Simulation summary

## monoclinic SrLaCuSe$_3$ in P2$_1$/m, No. 11
HISS+SOC results
remark: doubtful
hole mass (harmonic mean over directions): 0.846 m_e

## orthorhombic HfNiGe in Pnma, No. 62, (100) surface, 9.7 Å film
PBEsol results
density of states within about 0.2 eV of the Fermi level: 0.554 states/eV per atom

## triclinic Y$_8$GaAl$_2$ in P$\bar{1}$, No. 2, V$_{\mathrm{Al}}^{0}$ defect, 33-atom cell, from the pure elements
rev-vdW-DF2 results
remark: doubtful: it includes the strain energy of another functional's geometry
formation energy: 2.01 eV

## tetragonal CuGa$_2$Te$_4$ in P$\bar{4}$2m, No. 111, Bi$_{\mathrm{Te}}$ defect, 1 in 16
r²SCAN results
density of states within about 0.4 eV of the Fermi level: 0.388 states/eV per atom

## tetragonal Zr$_7$TiCo$_2$Ag$_6$ in I4mm, No. 107
MACE-MPA-0 (machine-learned potential) results
transverse speed of sound in a polycrystal: 1.833 km/s
elastic Debye temperature: 232.0 K

## orthorhombic SrLa$_5$In$_6$ in Immm, No. 71, Sr$_{\mathrm{La}}^{0}$ defect (site 2 of 3), 24-atom cell, from the pure elements
PBEsol results
formation energy: 0.26 eV

## monoclinic K$_2$LiBO$_3$ in C2, No. 5, V$_{\mathrm{K}}^{0}$ defect (14-fold site), 28-atom cell
PBEsol results
net spin moment of the cell: 1 μB
largest spin moment on one atom: 0.106 μB

## orthorhombic HfTiZr$_2$Co$_2$Si$_4$ in C222, No. 21
r²SCAN results
density: 6.629 g/cm³
mean distance to the nearest neighbour: 2.495 Å
lattice constant a: 5.412 Å
lattice constant b: 10.92 Å
lattice constant c: 5.418 Å
mean distance from Hf to its 8 nearest neighbours: 2.620 Å